Computed values

ZnPtSr (P4/nmm), (100) surface plane, 4.3 Å film | rev-vdW-DF2 | DOS within ~0.2 eV of EF: 0.344 states/eV per atom
Ga₂CoMg, (010) film, about 7 Å thick (on the ordered crystal's own axes) | TM | DOS within ~0.2 eV of EF: 0.645 states/eV per atom
Co₂NbTa (P2₁/m), (010) surface plane, 5.9 Å film | r2SCAN | DOS within ~0.2 eV of EF: 1.034 states/eV per atom
Sn₂AuPd₈ (C2/m), (110) surface plane, 7.8 Å film | r2SCAN+rVV10 | DOS within ~0.2 eV of EF: 0.435 states/eV per atom
Zn₆TiSc₂ (P6/mmm) | HSE06 | DOS within ~0.2 eV of EF: 0.386 states/eV per atom | spin polarization ratio near the Fermi energy: 7.49 % | largest local spin magnetic moment μ_spin: 1.080 μB
Mo₂W₃Ta₂ (R-3m), (0001) surface plane, 12.9 Å film | MS1 | DOS within ~0.2 eV of EF: 0.826 states/eV per atom
TiAu2Al (P4/mmm), (110) surface, 6.5 Å film | MS0 (remark: doubtful) | DOS within ~0.2 eV of EF: 0.656 states/eV per atom | spin polarization ratio near the Fermi energy: 35.83 %
AuCuO₂ (P6₃/mmc), (10-10) surface plane, 5.2 Å film | optPBE-vdW | DOS within ~0.2 eV of EF: 0.560 states/eV per atom | largest local spin magnetic moment μ_spin: 0.000 μB